formula & space group & theory & magnetic moment per atom [μB per atom] \\
\hline
CrGeSc & Pnma & PBE & 0.00 \\